Calculated properties

| Compound | Symmetry | System | Functional | Remark | Distance from the Ti atom to its nearest neighbour, F (charge +1) [Å] | Displacement of the Ti atom from the lattice site (charge +1) [Å] | Distance from the Ti atom to its nearest neighbour, F (charge 0) [Å] | Displacement of the Ti atom from the lattice site (charge 0) [Å] | Distance from the Ti atom to its nearest neighbour, F (charge -1) [Å] | Displacement of the Ti atom from the lattice site (charge -1) [Å] |
|---|---|---|---|---|---|---|---|---|---|---|
| α-AlF3 | R-3c | Ti on Al's site | r2SCAN | this charge state isn't settled | 1.87 | 0.00 | 1.94 | 0.00 | 2.06 | 0.00 |